Simulation summary

Calculations on Pb6SSe5 (No. 12) with MACE-MPA-0 (machine-learned potential) yield a G_H of 22.02 GPa, a modulus of elasticity (Hill average) of 56.69 GPa, a Γ-point frequency of the computational cell's topmost phonon branch of 204.5 1/cm, a Hill-averaged Poisson ratio of 0.287, a polycrystalline P-wave velocity of 3.079 km/s and a speed of sound (shear waves, polycrystal) of 1.683 km/s.
Calculations on Li2BaO2 (P-3m1) with DFT (PBEsol) yield a G_H of 26.27 GPa, a modulus of elasticity (Hill average) of 70.00 GPa, a C11 of 87.18 GPa, a C12 of 48.49 GPa, a C13 of 53.73 GPa and a C33 of 169.3 GPa.
With PET-OMAD-S+D3(BJ) (machine-learned potential), we obtain for YScInN3 (No. 129) a G_H of 121.2 GPa, a modulus of elasticity (Hill average) of 298.7 GPa, a C11 of 356.7 GPa, a C12 of 85.37 GPa, a C13 of 109.2 GPa and a C33 of 351.6 GPa.
Calculations on Al2Se2S (No. 1) with PET-MAD-S 1.6 (machine-learned potential) yield a G_H of 22.46 GPa, a modulus of elasticity (Hill average) of 55.18 GPa, a Γ-point frequency of the computational cell's topmost phonon branch of 492.9 1/cm, a mixing energy relative to Al2S3 and Al2Se3 in the Imm2 structure of 4.187 meV/atom, a Hill-averaged Poisson ratio of 0.229 and a polycrystalline P-wave velocity of 4.366 km/s.
With DFT (PBEsol), we obtain for HgZn2SeTe2 (No. 6) a G_H of 20.29 GPa, a modulus of elasticity (Hill average) of 53.65 GPa and a Hill-averaged Poisson ratio of 0.322.
Calculations on Nb2Fe (No. 140) with MEAM (force field) yield a G_H of 45.50 GPa, a modulus of elasticity (Hill average) of 125.4 GPa, a C11 of 236.4 GPa, a C12 of 135.7 GPa, a C13 of 145.8 GPa and a C33 of 211.1 GPa.
With SevenNet-l3i5 (machine-learned potential), we obtain for Eu2CoRu3Si4 (No. 21) a G_H of 56.43 GPa, a modulus of elasticity (Hill average) of 145.6 GPa, a Γ-point frequency of the computational cell's topmost phonon branch of 405.9 1/cm, a mixing energy relative to EuRu2Si2 and EuCo2Si2 in the I4/mmm structure of 14.99 meV/atom, a Hill-averaged Poisson ratio of 0.290 and a polycrystalline P-wave velocity of 5.032 km/s.
Calculations on ordered MgNi5As0.5P1.5 (No. 5) with PET-OMat-S (machine-learned potential) yield a G_H of 53.77 GPa, a modulus of elasticity (Hill average) of 143.6 GPa, a Γ-point frequency of the computational cell's topmost phonon branch of 436.1 1/cm, a mixing energy relative to MgNi5P2 and MgNi5As2 in the Immm structure of 3.581 meV/atom, a Hill-averaged Poisson ratio of 0.335 and a polycrystalline P-wave velocity of 5.739 km/s.
Calculations on Nb2WMo4 (No. 42) with PET-OMAD-S (machine-learned potential) yield a G_H of 78.81 GPa, a modulus of elasticity (Hill average) of 212.2 GPa, a Hill-averaged Poisson ratio of 0.346, a polycrystalline P-wave velocity of 5.466 km/s, a speed of sound (shear waves, polycrystal) of 2.651 km/s and a Debye temperature derived from elastic moduli of 352.4 K.
With MACE-MPA-0 (machine-learned potential), we obtain for Ca3Ag2Zn (No. 123) a G_H of 18.98 GPa, a modulus of elasticity (Hill average) of 47.37 GPa, a C11 of 52.42 GPa, a C12 of 20.37 GPa, a C13 of 21.17 GPa and a C33 of 51.97 GPa.
Calculations on MgScGa (No. 189) with MACE-MPA-0 (machine-learned potential) yield a G_H of 43.53 GPa, a modulus of elasticity (Hill average) of 107.5 GPa, a C11 of 112.8 GPa, a C12 of 34.90 GPa, a C13 of 52.28 GPa and a C33 of 103.2 GPa.
Calculations on Fr2MgSeS (No. 46) with PET-MAD-S 1.6 (machine-learned potential) yield a G_H of 5.93 GPa, a modulus of elasticity (Hill average) of 16.33 GPa, a Γ-point frequency of the computational cell's topmost phonon branch of 357.4 1/cm, a mixing energy relative to Fr2MgS2 and Fr2MgSe2 in the Ibam structure of 1.417 meV/atom, a Hill-averaged Poisson ratio of 0.378 and a polycrystalline P-wave velocity of 2.387 km/s.
Calculations on Hf2Zr2CoRuSi4 (Cm) with MACE-MPA-0 (machine-learned potential) yield a G_H of 90.65 GPa, a modulus of elasticity (Hill average) of 228.3 GPa, a Γ-point frequency of the computational cell's topmost phonon branch of 412.2 1/cm, a mixing energy relative to HfZrCoSi2 and HfZrRuSi2 in the C2/m structure of 6.927 meV/atom, a Hill-averaged Poisson ratio of 0.259 and a polycrystalline P-wave velocity of 5.798 km/s.
With DFT (PBEsol), we obtain for Pb7S6Te (No. 166) a G_H of 31.84 GPa, a modulus of elasticity (Hill average) of 80.62 GPa, a C11 of 98.17 GPa and a C12 of 30.25 GPa.
Calculations on BiSbSSeTe (Pm) with PET-OMat-S+D3(BJ) (machine-learned potential) yield a G_H of 17.25 GPa, a modulus of elasticity (Hill average) of 43.96 GPa, a Γ-point frequency of the computational cell's topmost phonon branch of 237.6 1/cm, a mixing energy relative to Sb2SSeTe and Bi2SSeTe in the Pm structure of 0.452 meV/atom and a Hill-averaged Poisson ratio of 0.275.
With PET-MAD-S 1.6 (machine-learned potential), we obtain for HfRhAs (P-62m) a G_H of 71.87 GPa, a modulus of elasticity (Hill average) of 189.0 GPa, a C11 of 264.8 GPa, a C12 of 118.1 GPa, a C13 of 129.7 GPa and a C33 of 245.2 GPa.